Simulation summary

Formula & Symmetry & System & Functional & Remark & Result \\
\hline
Ga5AlN6 & C222 & - & r2SCAN & - & hole mass (harmonic mean over directions) 0.445 m_e \\
Hg2CdZnTe4 & I-4 & - & LDA & - & lowest optical phonon at the zone centre (negative if imaginary) 26.70 cm⁻¹ \\
trigonal LuSc$_{3}$O$_{6}$ & P3m1 & - & MACE-MPA-0 (machine-learned potential) & without LO-TO splitting & highest zone-center phonon frequency 601 cm⁻¹ \\
Rb2AuI & R-3m & - & r2SCAN & - & volume 46.5 Å³ per atom \\
LaYGaIn & F-43m & - & LDA & - & volume 25.1 Å³ per atom \\
cubic AlCuIrZr & F$\bar{4}$3m & - & LDA & - & volume 15.0 Å³ per atom \\
triclinic GaBrI$_{2}$ & P$\bar{1}$ & at 2 GPa & SevenNet-0+D3(BJ) (machine-learned potential) & without LO-TO splitting & highest zone-center phonon frequency 289 cm⁻¹ \\
orthorhombic Mg$_{3}$SrS$_{4}$ & Cmmm & - & LDA & doubtful: it includes the strain energy of another functional's geometry & formation energy -1.70 eV per atom \\